We ran r²SCAN+rVV10 on the reaction O-[C3H9Si]* + GaMe3 → O-GaMe2* + [C3H9Si]Me (GaMe3 = trimethylgallium) at a full inhibitor layer of (dimethylamino)trimethylsilane (bound by SiMe3(NMe2) + H* → SiC3H9* + C2H7N; 2.8 per nm²), less one molecule per cell, on amorphous SiO2 with 4.1×10¹⁴ OH/cm² (1.45 nm² surface unit cell) (remark: one patch of a glass that a learned potential made; the slab has a lower form) and found that its QTAIM charge of the reacting O atom at the transition state is -1.59 e, its QTAIM charge of the reacting Si atom at the transition state is 2.82 e, its QTAIM charge of the reacting Ga atom at the transition state is 1.44 e and its QTAIM charge of the reacting C atom at the transition state is -0.55 e.

When the reaction Mo(CO)2(NO)* + H2 → MoH(CO)2(NO)* + H* (with that H on an atom that held the fragment) on Cu2O(100) with 5.6 bridging OH per nm² (a model of copper's native oxide), carrying the product of O-H* + Mo(MeCp)(CO)2(NO) → O-Mo(CO)2(NO)* + MeCpH (1.43 nm² cell) is calculated with r²SCAN+rVV10, the QTAIM charge of the reacting O atom at the transition state is -1.19 e and the QTAIM charge of the reacting Mo atom at the transition state is 1.56 e.

When the reaction O-H* + Ru(EtCp)2 → O-Ru(EtCp)* + EtCpH (Ru(EtCp)2 = bis(ethylcyclopentadienyl)ruthenium) at a full inhibitor layer of aniline (bound by aniline + OH* → C6H6N* + H2O; 3.3 per nm²), less one molecule per cell, on (0001)-oriented hexagonal La2O3 with a hydroxyl-terminated surface carrying 10.0 OH sites per nm² (1.20 nm² surface unit cell) is calculated with r²SCAN+rVV10 (remark: the slab has a lower form; the surface has many forms, and lower ones may exist), the QTAIM charge of the reacting O atom at the transition state is -1.20 e, the QTAIM charge of the reacting H atom at the transition state is 0.33 e, the QTAIM charge of the reacting Ru atom at the transition state is 0.83 e and the QTAIM charge of the reacting C atom at the transition state is -0.18 e.

When the reaction C5H13O2Si* + H2 → C5H14O2Si + H* at a full inhibitor layer of trimethoxy(propyl)silane (bound by Si(nPr)(OMe)3 + H* → SiC5H13O2* + CH4O; 1.8 per nm²) on TiN(111) covered by a complete O layer continuing the N sublattice, with H on one third of the O atoms (1.62 nm² surface unit cell) is calculated with r²SCAN+rVV10, the QTAIM charge of the reacting O atom at the transition state is -1.32 e and the QTAIM charge of the reacting Si atom at the transition state is 3.10 e.

We ran r²SCAN+rVV10 on the reaction MoH2(C5H5)* + H2 → MoH3(C5H5)* + H* (with that H on an atom that held the fragment) on amorphous WO3 with 4.1 OH per nm² (a model of tungsten's native oxide), carrying the product of O-H* + MoCp2H2 → O-MoH2(C5H5)* + CpH (1.46 nm² surface unit cell) (remark: an unconfirmed saddle; one patch of a glass that a learned potential made) and found that its QTAIM charge of the reacting O atom at the transition state is -1.12 e and its QTAIM charge of the reacting Mo atom at the transition state is 1.71 e.

When the reaction [C2H5O]* + Hf(MeCp)2Me(OMe) → Me* + [C2H5O]Hf(MeCp)2(OMe) (Hf(MeCp)2Me(OMe) = methoxo(methyl)bis(methylcyclopentadienyl)hafnium) at a full inhibitor layer of ethanol (bound by EtOH + OH* → C2H5O* + H2O; 5.9 per nm²) on amorphous HfO2 with 6.7×10¹⁴ OH/cm² (1.19 nm² surface unit cell) is calculated with r²SCAN+rVV10 (remark: one patch of a glass that a learned potential made), the QTAIM charge of the reacting O atom at the transition state is -1.24 e and the QTAIM charge of the reacting C atom at the transition state is -0.47 e.